PBEsol predicts that the (010) face of GeN2Sr6 (C2/m, no. 12) (5.3 Å film) has a mean density of states in a window of roughly ±0.2 eV centred on EF of 0.469 states/eV per atom.

r2SCAN gives NiAlGe (F-43m) a mean density of states in a window of roughly ±0.2 eV centred on EF of 0.330 states/eV per atom and an average Fermi velocity of 9.203 10⁵ m/s.

r²SCAN+rVV10+SOC gives the (110) face of Mo5Nb4Ti (P4/mmm, no. 123) (9.0 Å film) a mean density of states in a window of roughly ±0.2 eV centred on EF of 0.941 states/eV per atom.

OFR2 gives RuV2 (P-3m1, no. 164) a mean density of states in a window of roughly ±0.2 eV centred on EF of 0.554 states/eV per atom.

HSE06 gives ZrAuZn2 (Fm-3m) a mean density of states in a window of roughly ±0.2 eV centred on EF of 0.385 states/eV per atom and an average Fermi velocity of 5.955 10⁵ m/s.

HISS predicts that the (100) face of AlZnZr2 (I4/mmm, no. 139) (10.7 Å film) has a mean density of states in a window of roughly ±0.2 eV centred on EF of 0.704 states/eV per atom.

BEEF-vdW gives a thin (001)-oriented layer of Au4Cu2Zn3 (about 12 Å thick (on the ordered crystal's own axes), with Ag for the outermost Au) a mean density of states in a window of roughly ±0.2 eV centred on EF of 0.273 states/eV per atom.

HSEsol predicts that the (101) face of Ni8Ru (I4/mmm, no. 139) (12.7 Å film) (remark: doubtful: the cells may be in different spin or electronic states, so their differences needn't come from the stated change) has a mean density of states in a window of roughly ±0.2 eV centred on EF of 0.276 states/eV per atom and a spin polarisation in the vicinity of the Fermi level of -9.89 %.

r2SCAN predicts that Pt2AuZn3 (P4/mmm) has a mean density of states in a window of roughly ±0.2 eV centred on EF of 0.244 states/eV per atom.

r²SCAN+SOC predicts that the (100) face of Mo8V3 (C2/m, no. 12) (9.4 Å film) has a mean density of states in a window of roughly ±0.2 eV centred on EF of 0.766 states/eV per atom.

PBEsol gives the (101) surface of ScNiAlN (P4/nmm) (9.4 Å film) a mean density of states in a window of roughly ±0.2 eV centred on EF of 0.492 states/eV per atom.

rVV10 gives a 2D form of Pd2SSeTe2 (P3m1, no. 156) (2 layers) a mean density of states in a window of roughly ±0.2 eV centred on EF of 0.459 states/eV per atom.

HSE06 predicts that the (010) surface of HfZrCoSi2 (C2/m) (7.7 Å film) has a mean density of states in a window of roughly ±0.2 eV centred on EF of 0.514 states/eV per atom.

PBEsol predicts that the (010) face of CoNiW2 (C2/m, no. 12) (5.5 Å film) has a mean density of states in a window of roughly ±0.2 eV centred on EF of 1.153 states/eV per atom, a spin polarisation in the vicinity of the Fermi level of -7.33 % and a maximum local spin moment of 0.757 Bohr magnetons.

HISS predicts that Ca3InO (P63/mmc) has a mean density of states in a window of roughly ±0.2 eV centred on EF of 0.634 states/eV per atom.

PBEsol predicts that CoCrTi2 (Fm-3m, no. 225) has a mean density of states in a window of roughly ±0.2 eV centred on EF of 0.982 states/eV per atom, an average Fermi velocity of 2.732 10⁵ m/s, a spin polarisation in the vicinity of the Fermi level of -47.25 %, a VRH shear modulus G of 70.13 GPa, an isotropic Young's modulus in the Voigt–Reuss–Hill (VRH) scheme of 186.7 GPa and a stiffness matrix element C11 of 324.8 GPa.

PBEsol predicts that the (101) face of Co2Sc3Zn (P4/mmm, no. 123) (8.9 Å film) has a mean density of states in a window of roughly ±0.2 eV centred on EF of 0.970 states/eV per atom.

HSE06 gives the (110) face of Au5Cu4Ge (P4/mmm, no. 123) (4.4 Å film) a mean density of states in a window of roughly ±0.2 eV centred on EF of 0.298 states/eV per atom.

PBEsol gives the (100) face of Ag5Pt6 (C2/m, no. 12) (22.1 Å film) a mean density of states in a window of roughly ±0.2 eV centred on EF of 0.750 states/eV per atom.

r²SCAN+SOC predicts that BiSe3Sn (P21/m, no. 11) has a mean density of states in a window of roughly ±0.2 eV centred on EF of 0.371 states/eV per atom.

r2SCAN predicts that the (100) surface of Ba6CaMg (I4/mmm) (9.5 Å film) has a mean density of states in a window of roughly ±0.2 eV centred on EF of 1.465 states/eV per atom.

r²SCAN+SOC gives the (010) face of AgAu4Pt (Cmc21, no. 36) (14.8 Å film) a mean density of states in a window of roughly ±0.2 eV centred on EF of 0.359 states/eV per atom.

HSE06 gives a 2D form of NbS4Te2W2 (Cm, no. 8) (2 layers) a mean density of states in a window of roughly ±0.2 eV centred on EF of 0.263 states/eV per atom.

r2SCAN predicts that CuFePd3 (Cmcm, no. 63) has a mean density of states in a window of roughly ±0.2 eV centred on EF of 0.445 states/eV per atom, a spin polarisation in the vicinity of the Fermi level of -42.01 % and a maximum local spin moment of 3.385 Bohr magnetons.